| crystal | symmetry | system | functional | result |
|---|---|---|---|---|
| rhombohedral Co6Re6Si | R-3m | - | r²SCAN | ρ 15.87 g/cm3; signed distance to the hull of all other phases (positive above) 45 meV atom⁻¹; crystal binding energy relative to isolated atoms 6.06 eV atom⁻¹; Fermi-level density of states 0.74 per eV per atom |
| cubic Co2ZnO4 | Fd-3m | nonmagnetic calculation | r2SCAN+U | ρ 6.25 g/cm3 |
| orthorhombic Hg3NiCa6 | Immm | - | r²SCAN | ρ 5.20 g/cm3; signed distance to the hull of all other phases (positive above) 52 meV atom⁻¹; crystal binding energy relative to isolated atoms 2.22 eV atom⁻¹; Fermi-level density of states 0.70 per eV per atom |
| tetragonal GaPt2Cs | I-42d | - | PBE | ρ 8.48 g/cm3; signed distance to the hull of all other phases (positive above) 475 meV atom⁻¹; crystal binding energy relative to isolated atoms 3.53 eV atom⁻¹; Fermi-level density of states 0.04 per eV per atom |
| Hf2MnB2 | P4/mbm | - | r²SCAN | ρ 11.71 g/cm3; signed distance to the hull of all other phases (positive above) 63 meV atom⁻¹; crystal binding energy relative to isolated atoms 6.30 eV atom⁻¹; Fermi-level density of states 0.28 per eV per atom |
| tetragonal SnMgSrS4 | I-4 | - | PBE | ρ 3.22 g/cm3; crystal binding energy relative to isolated atoms 3.81 eV atom⁻¹ |
| tetragonal V2CrO6 | P42/mnm | - | PBE | ρ 4.67 g/cm3; signed distance to the hull of all other phases (positive above) 39 meV atom⁻¹; crystal binding energy relative to isolated atoms 5.95 eV atom⁻¹; Fermi-level density of states 0.39 per eV per atom |
| VNi3 | P63/mmc | - | r²SCAN | ρ 8.61 g/cm3; crystal binding energy relative to isolated atoms 4.84 eV atom⁻¹; Fermi-level density of states 0.762 per eV per atom |
| monoclinic NaC7 | P2/m | - | r2SCAN+rVV10 | ρ 2.12 g/cm3; signed distance to the hull of all other phases (positive above) 37 meV atom⁻¹; crystal binding energy relative to isolated atoms 6.85 eV atom⁻¹; Fermi-level density of states 0.22 per eV per atom |
| triclinic PbGeF6 | P-1 | - | r²SCAN | ρ 6.41 g/cm3; crystal binding energy relative to isolated atoms 4.18 eV atom⁻¹ |
| YU2S2 | R-3m | - | r²SCAN | ρ 10.29 g/cm3; crystal binding energy relative to isolated atoms 5.73 eV atom⁻¹; Fermi-level density of states 0.835 per eV per atom |
| hexagonal BiSnNa | P63mc | - | HSE06 | ρ 5.78 g/cm3 |